DFT results

According to PBEsol at r2SCAN's lattice, N on O's site in α-SnO in P4/nmm (charge -1, S4 but nearly D2d symmetry) has an average N–Sn bond length over 4 bonds to the defect N of 2.175 Å.